Computed values

1. rhombohedral Lu2MoFe3 [R-3m, No. 166], element: Mo: r²SCAN average screening-induced shift of the molybdenum 3d5/2 level -0.17 eV